DFT results

| Compound | Space group | expt. | Functional | Result |
|---|---|---|---|---|
| TaSn2YN4 | #156 | - | r2SCAN+rVV10 | density 7.62 g/cm³; energy above competing phases 182 meV/atom; cohesive energy 5.65 eV/atom; states at Fermi level 0.26 per eV per atom |
| TlGeSe3 | Cc | - | r2SCAN | density 5.52 g/cm³; energy above competing phases 29 meV/atom; cohesive energy 3.06 eV/atom |
| Mg5SiP2 | C2/c | - | r2SCAN+rVV10 | density 2.04 g/cm³; energy above competing phases 31 meV/atom; cohesive energy 3.18 eV/atom |
| GeSi2Se6 | C2/c | - | r2SCAN+rVV10 | density 4.09 g/cm³; energy above competing phases 6 meV/atom; cohesive energy 3.75 eV/atom |
| Au2Sr3O4 | #62 | - | r2SCAN | density 7.12 g/cm³; energy above competing phases 50 meV/atom; cohesive energy 4.67 eV/atom |
| WZnSiN4 | #91 | - | r2SCAN | density 7.76 g/cm³; energy above competing phases 343 meV/atom; cohesive energy 5.16 eV/atom |
| In4Ca2Ba4NOF25 | #6 | - | r2SCAN | density 5.23 g/cm³; cohesive energy 4.66 eV/atom |
| Ga3C | #164 | - | r2SCAN | density 5.62 g/cm³; energy above competing phases 396 meV/atom; cohesive energy 3.64 eV/atom; states at Fermi level 0.23 per eV per atom |
| YSi2N3 | #52 | - | r2SCAN | density 4.04 g/cm³; energy above competing phases 77 meV/atom; cohesive energy 6.01 eV/atom |
| Ga2InMnTi4 | #123 | - | r2SCAN | density 6.24 g/cm³; energy above competing phases 61 meV/atom; cohesive energy 4.10 eV/atom; states at Fermi level 0.67 per eV per atom |
| InBS3 | #8 | - | r2SCAN+rVV10 | density 3.28 g/cm³; energy above competing phases 78 meV/atom; cohesive energy 4.18 eV/atom |
| RuTiTeO7 | #186 | - | r2SCAN+rVV10 | density 4.90 g/cm³; energy above competing phases 271 meV/atom; cohesive energy 4.93 eV/atom |
| Mo4NiMg3N8 | #194 | - | r2SCAN | density 6.79 g/cm³; energy above competing phases 10 meV/atom; cohesive energy 5.29 eV/atom |
| HP-Bi2O3 | #159 | Bi2O3 (bismite, P21/c): density 9200 kg/m³ (298 K); Bi2O3 (monoclinic, P21/c): cohesive energy 3.573 eV per atom (0 K) | r2SCAN | density 9.64 g/cm³; cohesive energy 3.87 eV/atom |
| CrAl2 | Cmcm | - | r2SCAN | density 3.96 g/cm³; cohesive energy 3.69 eV/atom; states at Fermi level 0.473 per eV per atom |
| OsInO4 | #13 | - | r2SCAN | density 8.65 g/cm³; energy above competing phases 22 meV/atom; cohesive energy 5.03 eV/atom |
| PtHf4Si5 | #11 | - | r2SCAN | density 10.36 g/cm³; energy above competing phases 135 meV/atom; cohesive energy 6.18 eV/atom; states at Fermi level 0.27 per eV per atom |
| LiCrO2 | R-3m | - | r2SCAN+U | density 4.28 g/cm³ |
| TiCuO3 | #2 | - | r2SCAN+U | density 5.01 g/cm³; energy above competing phases 55 meV/atom |
| Au3RhSb2 | #10 | - | r2SCAN+rVV10 | density 13.10 g/cm³; energy above competing phases 53 meV/atom; cohesive energy 4.01 eV/atom; states at Fermi level 0.27 per eV per atom |
| Au4SrS3 | #62 | - | r2SCAN | density 8.68 g/cm³; energy above competing phases 37 meV/atom; cohesive energy 3.71 eV/atom |
| CoTe | #12 | CoTe (B8, P63/mmc): density 8.77 g/cm³ | r2SCAN | density 6.67 g/cm³; energy above competing phases 119 meV/atom; cohesive energy 3.50 eV/atom; states at Fermi level 0.65 per eV per atom |
| Rb2SiF6 | #225 | density 3.332 g/cm³ (293 K) | r2SCAN+rVV10 | density 3.63 g/cm³; cohesive energy 4.74 eV/atom |
| HfNiLa2O6 | #14 | - | r2SCAN+U+rVV10 | density 7.84 g/cm³ |
| Be3N2 | R-3c | Be3N2 (cubic, Ia-3): density 2.71 g/cm³ | r2SCAN | density 2.76 g/cm³; energy above competing phases 230 meV/atom; cohesive energy 5.18 eV/atom |
| Pt4Ga7 | P-43m | - | r2SCAN | density 10.24 g/cm³; energy above competing phases 114 meV/atom; cohesive energy 4.40 eV/atom; states at Fermi level 0.35 per eV per atom |
| CoMnB | #69 | - | r2SCAN | density 7.58 g/cm³; energy above competing phases 152 meV/atom; cohesive energy 4.94 eV/atom; states at Fermi level 0.35 per eV per atom |
| beta-CuI | #186 | CuI (F-43m): cohesive energy 2.66 eV per atom (heats of formation); CuI (cubic, F-43m): density 5.67 g/cm³ (298 K) | r2SCAN | density 5.79 g/cm³; energy above competing phases 24 meV/atom; cohesive energy 2.77 eV/atom |
| Al3Mn20C6 | #5 | - | r2SCAN | density 6.54 g/cm³; energy above competing phases 105 meV/atom; cohesive energy 4.20 eV/atom; states at Fermi level 0.69 per eV per atom |
| ZrSr3O5 | #71 | - | r2SCAN | density 4.97 g/cm³; cohesive energy 6.02 eV/atom |
| Cu2CoSe3 | P63/mmc | - | HSE06+D3 | density 6.79 g/cm³ |
| NdKP4O12 | #4 | density 3.38 g/cm³ (monoclinic, from lattice constants) | r2SCAN0 | density 3.38 g/cm³; energy above competing phases -11 meV/atom |